Computed values

| compound | space group | case | functional | remark | result |
|---|---|---|---|---|---|
| Al8SbAs7 | F-43m | Na on Al's site, an ordered alloy, on the 16e site with 4 As neighbours at a mean 2.48 Å | DD-RSH-CAM | - | transition level above valence band (-1/-2) 0.77 eV; transition level below conduction band (-1/-2) 1.01 eV |
| solution-phase reaction H3PO4 + Si(OH)2(OSiH3)(CH2CH2CF3) → Si(OH)2(CH2CH2CF3)(OP(O)(OH)2) + SiH3(OH) (solvent: water) | - | undissociated species, c = 1 mol/L, pure H2O as implicit solvent only | PBE0-D3(BJ)/SMD//B3LYP-D4 | checked against only a few measurements | Gibbs energy of reaction at 25 °C 10.4 kJ/mol |
| CF3* dissociation to CF2* + F* at the (100) surface of rhodium | - | - | r2SCAN+rVV10//rev-vdW-DF2 | not checked against measurements | reaction energy (each species adsorbed separately) -0.66 eV |
| TiAl | P4/mmm | L1_0 structure, under hydrostatic tension | DFT-r2SCAN | run without spin, though a magnetic state lies lower at the highest stress | stiffness of the softest long-wavelength acoustic wave (at 14% mean linear strain) 19.9 GPa |
| Ti(N(CH3)2)2(HCl)N/TiN(100) (N/Ti-terminated) | - | - | rev-vdW-DF2 | some starts fell apart, so it may be short-lived | net Bader charge on the adsorbate -0.67 e; work function change on adsorption (one adsorbate per 1.07 nm²) -0.36 eV |
| gaseous WO | - | name: tungsten monoxide | binary-encounter-Bethe (BEB) theory on G0W0 levels//ωB97X-D3(BJ) | not checked against measurements; a ground state's spin is unsure | peak total electron-impact ionization cross section 7.66 Å²; electron energy at the peak of the ionization cross section 64 eV |
| aminated monoclinic HfO2(001) slab with 3.8 NH2 and 3.8 OH per nm², both in bridge sites | - | N atom (in C8H25N4Sn; bonded to H, 2 C and Sn; donating an H bond to O) of reacted Sn(NMe2)4 (turned into C8H25N4Sn (with H from the slab, on Hf and N)), adsorbed at a surface density of 0.95 × 10¹⁴ per cm² | HSE06 ΔSCF on r2SCAN+rVV10 geometries | its lab check passed, but had no case like this; the surface is metastable, as it has a lower form; other products may be lower | core-level N 1s binding energy (from the vacuum level of the adsorbate-free surface, calibrated to one measured line) 404.45 eV |
| Co2Si | Pnma | Si randomly substituted for Co, starting from ferromagnetic order, with defects on 9% of cobalt positions, or 6.2 out of 100 sites in the crystal | DFT-PBEsol | - | typical distance from Si to the nearest Si 2.53 Å; typical distance from Si to the nearest Co 2.25 Å; typical distance from Co to the nearest Co 2.49 Å |
| alpha-cristobalite SiO2 (101) surface carrying 4.9 × 10¹⁴ single silanols/cm² | - | loss peak (mostly the O-H stretch of weakly hydrogen-bonded OH bonded to Si; the lower in wavenumber of 2 such) in the infrared difference spectrum (after less before, reacting groups only, field normal to the surface, 20 cm-1 line width) of the step La-O-H* + HfCl4 → La-O-HfCl3* + HCl (earlier: LaCp3 binds at O-H and loses Cp as CpH, then H2O replaces the grafted group's Cp with OH, releasing CpH (twice)), slab model with a cell area of 1.6 nm² | r2SCAN+rVV10 | not checked against measurements; other bonds also changed, which the equation doesn't show; the product may have lower forms | infrared intensity lost (per cell, as that of one line of the same height) 19 km/mol |
| α-Al2O3 | R-3c | Pt on Al's site, net spin 1 μB at charge -2 and 0 μB at charge -3 | HISS | one charge is never the lowest (negative U); this method missed its lab check | transition level above valence band (-2/-3) 7.00 eV; transition level below conduction band (-2/-3) 2.45 eV |
| rearranged surface-fluorinated wz-ZnO(10-10) slab bearing F, with HF adsorbed at an areal density of 6.0 nm⁻² | - | in-plane supercell area: 1.34 nm2 | r2SCAN+rVV10 | a rebuilt layer, which a real surface needn't reach | number of broken back bonds in the cell 24 |
| monoclinic (P21/c) HfO2 with Gd on 12.5% of the cation sites and F on 6.25% of the anion sites | - | stress-free, one quasi-random Hf28Gd4O60F4 cell | DFT-r2SCAN | - | mean static permittivity (at fixed strain) 17.2; lowest principal static permittivity (at fixed strain) 14.7; middle principal static permittivity (at fixed strain) 18.0; highest principal static permittivity (at fixed strain) 19.0 |
| an O vacancy with 2 Al in place of 2 Hf beside it near the interface of amorphous HfO2 on amorphous SiO2 | - | 1.2 Å into the amorphous HfO2 from interface 1 | DFT-r2SCAN | one site in one model; a metastable level in HSE06; the glass itself may hold the carrier; a nearby site is lower; a lower state of another sort isn't counted; involves a charge at which the stack's own anions bond to each other; the same calculation in HSE06 missed its lab check | transition level above valence band of amorphous HfO2 (+2/+1) 0.46 eV |
| diamond cubic Si | Fd-3m | C on Si's site next to interstitial Co, in its lowest form at each charge | DFT-r2SCAN | - | lowest principal value of the elastic dipole (positive if it expands the crystal) (charge 0) -18.7 eV; middle principal value of the elastic dipole (positive if it expands the crystal) (charge 0) -15.3 eV; highest principal value of the elastic dipole (positive if it expands the crystal) (charge 0) -10.2 eV |
| amorphous InGaZnO4 (cooled at 3 K/ps) | - | Ga atom (with a share of the trapped electrons; neighbours O at 1.84, 1.96 and 1.97 Å; nearest metal Zn at 2.44 Å; 1.64 Å from the defect) at an O vacancy holding one H (charge -1; as H on metal; the missing O was bonded to 2 Ga and 2 Zn; nearest metals Ga at 1.6 Å, Zn at 1.7 Å, Zn at 2.0 Å, Ga at 2.5 Å and Zn at 3.4 Å) | HSE06 on r2SCAN geometries | such values missed their lab check; a learned potential made the glass; it may ionize in a larger cell; metals trap two of the electrons, and in HSE06 such forms are almost never as stable as charge +1; the sign means little, as η is near 1 | quadrupole coupling C_Q of ⁷¹Ga 21.0 MHz; field-gradient asymmetry η 0.91 |
| amorphous In-Zn oxide (In:Zn = 1:2) | - | O atom (neighbours Zn at 1.95 Å (which has 4 O), In at 2.09 Å (6 O), Zn at 2.18 Å (5 O), In at 2.19 Å (5 O)), defect-free, quenched sample 4, 1 eV broadening, energy scale calibrated to ZnO's measured peak | r2SCAN with a full core hole | not checked against measurements; a learned potential made the glass | peak cross-section of the O K-edge absorption (1st of 2 peaks) 0.86 Mb; peak cross-section of the O K-edge absorption (2nd of 2 peaks) 0.83 Mb |
| WSi2 | I4/mmm | free-standing (110) slab, 2.95 nm thick,, thickness of 13 atomic planes | PBEsol on rescaled r2SCAN geometries | this method missed its lab check on elements' work functions | work function 4.38 eV |
| Ta(CH3)Cl2* on the N-terminated ε-TaN(10-11) surface | - | - | r2SCAN+rVV10//rev-vdW-DF2 | the same calculation in rev-vdW-DF2 missed its lab check | formation energy (against Ta(s), CH4(g), HCl(g) and H2(g)) -4.08 eV |
| pyridine adsorbed on bare diamond(100), with symmetric dimers (2×1) | - | molecular adsorption, coverage 0.99 nm⁻² | r2SCAN+rVV10 | this method missed its lab check | adsorption energy (negative if bound) -5.85 eV |
| ZrO2 in space group Pca2₁ (No. 29) | - | (101) thin film, +2% biaxial misfit strain, collective polarization reversal with O²⁻ moving across the cation layers, via space group Pbcm | DFT-r2SCAN | the same calculation in r2SCAN+rVV10 missed its lab check; real films switch at far lower fields | intrinsic coercive field from the path's steepest slope (forward) 16.5 MV/cm; intrinsic coercive field from the path's steepest slope (backward) 16.5 MV/cm |
| reaction Al(C2H5)* → Al* + C2H5* on Al-terminated D023-ZrAl3(110) | - | - | optB88-vdW//rev-vdW-DF2 | this method puts whole depositions too far uphill | reaction energy (each species adsorbed separately) 0.09 eV |
| amorphous mixed oxide of indium, gallium and zinc in the atomic proportions 1:1:2 | - | nearest metal to an H on metal at an O vacancy holding two H (charge +2) | LAK ΔSCF on r2SCAN geometries | not checked against measurements; a learned potential made the glass; some sites include a lasting rearrangement of the glass | scatter (1σ) of the core-level Zn 2p binding-energy shift (over 6 sites where that is Zn) 0.21 eV |
| H2 on Ru(10-15) with 1.8 chd nm⁻² preadsorbed | - | 1.69 nm² cell, chd: 1,3-cyclohexadiene | rev-vdW-DF2 | an adsorbed state may be short-lived; it may split as it lands | net Bader charge on the adsorbate -0.12 e; work function change on adsorption -0.03 eV; highest harmonic wavenumber of the adsorbate 2096 cm-1 |
| CH3N(CH2)CH2CH2N(CH3)CH3 adsorbed on Al-terminated NiAl(100) | - | - | r2SCAN+rVV10//rev-vdW-DF2 | the same calculation in rev-vdW-DF2 missed its lab check | formation energy (against CH4(g), NH3(g) and H2(g)) 4.47 eV |